crystal  symmetry  theory  sulfur 3p occupation number per atom  VBM-referenced center of mass of the occupied S 3p partial DOS [eV]
PtSSn  P2$_{1}$3, no. 198  r2SCAN  4.6  -3.77